First-principles data

formula  space group  theory  lowest ω_opt(Γ) (< 0 if imaginary) [1/cm]
LaCuGa2  R-3m  HSE12s  89.23